{"compound": "threefold-coordinated Ga atom with one dangling bond and three N neighbours, near the interface between Si3N4 and GaN(1-100)", "system": "0.6 Å into GaN from interface 1, E_F at VBM(GaN), H2 molecule reservoir", "method": "DFT-r2SCAN", "remark": "one site in one model; not checked against measurements", "formation energy from the H-passivated site (charge +1) [eV]": -1.74, "formation energy from the H-passivated site (charge 0) [eV]": 0.70, "formation energy from the H-passivated site (charge -1) [eV]": 3.71}